Simulation summary

- N on O's site near the interface of amorphous SiO2 on amorphous InGaZnO4, 1.3 Å into the amorphous SiO2 from interface 1, at a site bonded to 2 Si + 1 Zn: HISS (remark: one site in one model; the same calculation in HSE06 missed its lab check) +1/0 trap level above the valence band edge of amorphous InGaZnO4 1.35 eV, 0/-1 trap level above the valence band edge of amorphous InGaZnO4 2.47 eV
- O vacancy with added N near the amorphous Al2O3/amorphous InGaZnO4 interface, 5.1 Å into the amorphous Al2O3 from interface 2: TASK (remark: one site in one model; the glass itself may hold the carrier; the defect moves or rebonds away from this site; a nearby site is lower; a lower state of another sort isn't counted; includes a wider rearrangement of the stack; an unsure charge correction; the same calculation in HSE06 missed its lab check) +5/+4 trap level above the valence band edge of amorphous InGaZnO4 0.61 eV